| Crystal | Symmetry | System | Theory | Remark | Result |
|---|---|---|---|---|---|
| Ti₅N₂ | C2/c | - | r²SCAN | - | nearest neighbours (Ti–N) 2.06 Å |
| monoclinic Nb6C5 | C2/m | dilute Cu solute | r²SCAN | it replaces C | heat of solution at saturation 2.05 eV; change of volume 7.5 Å³ per solute atom |
| (010)-oriented β-Mg₂P₂O₇ surface | C2/m | Mg termination above 2 O, from the bulk band edges | HSE06 | - | electron affinity 0.2 eV |
| PdSn3 | Cmce | (100) surface, ending in 2 Sn over Pd | r²SCAN | - | outer atoms move out from slab middle (Sn) 0.21 Å |
| orthorhombic Bi₂WO₆ | Pca2₁ | carbon at the oxygen position, Wyckoff position 4a at (0.23, 0.27, 0.85), chemical potentials most favourable to the defect | r2SCAN with HSE06 band edges | - | formation energy with Fermi level at valence band top (charge +4) -4.84 eV; formation energy with Fermi level at valence band top (charge +3) -2.80 eV; formation energy with Fermi level at valence band top (charge +1) 1.93 eV; formation energy with Fermi level at valence band top (charge 0) 4.10 eV; formation energy with Fermi level at valence band top (charge -1) 7.28 eV; formation energy with Fermi level at valence band top (charge -2) 9.20 eV |
| LaHPo | P6̄m2 | interstitial lithium atom, growth conditions most conducive to defect formation | r2SCAN with HSE06 band edges | - | formation energy with Fermi level at valence band top (charge +1) -1.76 eV; formation energy with Fermi level at valence band top (charge 0) 0.45 eV |
| (101)-oriented Co₃Ni₄ surface | I4/mmm | Ni termination above Co, Ni, Co, Ni and Co | r²SCAN | - | tensile surface stress averaged over directions 1.5 N/m |
| HfZrO4 | Pc | Sc on Hf's site next to Si on Hf's site, an ordered alloy | HSE06 | - | transition level above valence band (0/-1) 1.23 eV; transition level below conduction band (0/-1) 4.35 eV |
| Ag₃AsS₄ | Pmn2₁ | sulfur-on-arsenic antisite, growth conditions most conducive to defect formation | r2SCAN with HSE06 band edges | - | formation energy with Fermi level at valence band top (charge +1) 1.03 eV; formation energy with Fermi level at valence band top (charge 0) 1.76 eV; formation energy with Fermi level at valence band top (charge -1) 2.78 eV |
| (101)-oriented Sr₂CuGaO₃S surface | P4/nmm | O termination above Ga | r²SCAN | - | filled surface states above valence top 0.43 eV; empty surface states below conduction bottom 0.63 eV; tensile surface stress averaged over directions 1.2 N/m |
| AgMg₂InS₄ | I4̄2m | silver-site vacancy | DD-RSH-CAM | further charges may be stable | transition level above valence band (+1/-1) 0.97 eV; transition level below conduction band (+1/-1) 2.64 eV |
| KTaS₅ | P2₁/c | potassium-site vacancy, site 4e, (x, y, z) = (0.35, 0.64, 0.93), μ limit with the lowest defect E_form | r2SCAN with HSE06 band edges | further charges may be stable | formation energy with Fermi level at valence band top (charge +1) 0.35 eV; formation energy with Fermi level at valence band top (charge -1) 1.41 eV |
| Ag2ZnSiSe4 | I-4 | - | r²SCAN | - | energy above hull 6 meV/atom; cohesive energy 3.22 eV/atom; density 5.38 g/cm³ |
| La₃Au₃Bi₄ | I4̄3d | gold-site vacancy | HSE06 | - | transition level above valence band (0/-1) 0.01 eV; transition level below conduction band (0/-1) 0.76 eV |
| (110)-oriented Cu₂AlBS₄ surface | I4̄ | CuBS₂ termination above S and, on the other side, S termination above CuAl | r²SCAN | - | mean surface energy 0.52 J/m²; empty surface states below conduction bottom 0.65 eV; mean tensile surface stress averaged over directions 0.7 N/m |
| ordered ZnSe₀.₅S₀.₅ | R3m | - | r²SCAN | - | formation energy -0.9 eV/atom |